{"compound": "Hg3PbS4", "space_group": "Pm-3m", "method": "PBEsol", "bulk modulus [GPa]": 74}
{"compound": "tetragonal MnNbBaAs2", "space_group": "I-4m2, No. 119", "method": "PET-OMat-S (machine-learned potential)", "bulk modulus [GPa]": 56}
{"compound": "monoclinic Ga3InB2P6", "space_group": "C2, No. 5", "method": "PBEsol", "bulk modulus [GPa]": 101}
{"compound": "face-centered cubic Pb", "method": "PBEsol", "bulk modulus [GPa]": 49, "experiment": "bulk modulus 45.8 GPa"}
{"compound": "monoclinic B4PN3", "space_group": "Cm, No. 8", "method": "LDA", "bulk modulus [GPa]": 297}
{"compound": "hexagonal GaInSe2", "space_group": "P6_3mc, No. 186", "method": "PET-MAD-S 1.6+D3(BJ) (machine-learned potential)", "bulk modulus [GPa]": 30}
{"compound": "tetragonal EuLaP2O8", "space_group": "I-4m2, No. 119", "method": "PET-OMat-S (machine-learned potential)", "bulk modulus [GPa]": 104}
{"compound": "tetragonal VTiC2", "space_group": "P4/mmm, No. 123", "method": "PET-OMAD-S (machine-learned potential)", "bulk modulus [GPa]": 254}
{"compound": "face-centered cubic Sc", "method": "r2SCAN", "bulk modulus [GPa]": 51, "experiment": "Sc (α, hcp, P63/mmc): bulk modulus 56.7 GPa (300 K)"}
{"compound": "LiLa2TaO6", "space_group": "P21/c", "method": "PBEsol", "bulk modulus [GPa]": 104}
{"compound": "monoclinic Hg3ZnCd4Se8", "space_group": "Cm, No. 8", "method": "PET-MAD-S 1.6 (machine-learned potential)", "bulk modulus [GPa]": 49}
{"compound": "monoclinic Fe2TeSO8F2", "space_group": "C2, No. 5", "method": "SevenNet-0 (machine-learned potential)", "remark": "not the ground state", "bulk modulus [GPa]": 45}
{"compound": "tetragonal MnLaAs", "space_group": "P4/nmm, No. 129", "method": "PBEsol", "bulk modulus [GPa]": 55}
{"compound": "cubic ZnMgK2F6", "space_group": "Fm-3m, No. 225", "method": "PET-MAD-S 1.6 (machine-learned potential)", "bulk modulus [GPa]": 82}
{"compound": "triclinic Al3ScGa4O12", "space_group": "P1, No. 1", "method": "MACE-MPA-0 (machine-learned potential)", "bulk modulus [GPa]": 160}
{"compound": "rhombohedral Zn2HgCdS4", "space_group": "R3m, No. 160", "method": "MACE-MPA-0 (machine-learned potential)", "bulk modulus [GPa]": 57}
{"compound": "Cu6Br2FI3", "space_group": "P31m", "method": "GFN1-xTB (tight binding)", "bulk modulus [GPa]": 48}
{"compound": "cubic Pd3Ru", "space_group": "Pm-3m, No. 221", "method": "PBEsol", "bulk modulus [GPa]": 238}
{"compound": "BaSrZrTiO6", "space_group": "Pmmm", "method": "MACE-MPA-0+D3(BJ) (machine-learned potential)", "bulk modulus [GPa]": 164}
{"compound": "monoclinic TiHf5C6", "space_group": "C2/m, No. 12", "method": "PET-MAD-S 1.6 (machine-learned potential)", "bulk modulus [GPa]": 221}
{"compound": "tetragonal Ru3NbTa2", "space_group": "P4/mmm, No. 123", "method": "PET-OMat-S (machine-learned potential)", "bulk modulus [GPa]": 223}
{"compound": "tetragonal BiSnSr2P2", "space_group": "P4mm, No. 99", "method": "PBE", "bulk modulus [GPa]": 41}
{"compound": "monoclinic Hf3SSe5", "space_group": "Cm, No. 8", "method": "PET-OMAD-S+D3(BJ) (machine-learned potential)", "bulk modulus [GPa]": 43}
{"compound": "cubic W3Cr", "space_group": "Fm-3m, No. 225", "method": "PET-OMat-S (machine-learned potential)", "bulk modulus [GPa]": 271}
{"compound": "monoclinic Ni3Pt5CoFe3", "space_group": "P2/m, No. 10", "method": "MACE-MPA-0 (machine-learned potential)", "bulk modulus [GPa]": 215}
{"compound": "cubic PbCoNb", "space_group": "F-43m, No. 216", "method": "MACE-MPA-0 (machine-learned potential)", "bulk modulus [GPa]": 172}
{"compound": "L12 Au3Ag", "space_group": "Pm-3m, No. 221", "method": "PET-MAD-S 1.6 (machine-learned potential)", "bulk modulus [GPa]": 113}
{"compound": "Sc3In2Ga3BAl3N12", "space_group": "P3", "method": "PBEsol", "bulk modulus [GPa]": 174}
{"compound": "orthorhombic Rh3Zn3Ti2", "space_group": "Fmmm, No. 69", "method": "PET-OMAD-S (machine-learned potential)", "bulk modulus [GPa]": 174}
{"compound": "hexagonal WO3", "space_group": "P6/mmm, No. 191", "method": "PBE", "bulk modulus [GPa]": 177, "experiment": "WO3 (P21/c): bulk modulus 27 GPa"}
{"compound": "orthorhombic CoFeB2", "space_group": "Amm2, No. 38", "method": "SevenNet-0 (machine-learned potential)", "bulk modulus [GPa]": 276}
{"compound": "Pt2Pd2Al3Zn", "space_group": "Fmm2", "method": "SevenNet-0 (machine-learned potential)", "remark": "doubtful", "bulk modulus [GPa]": 158}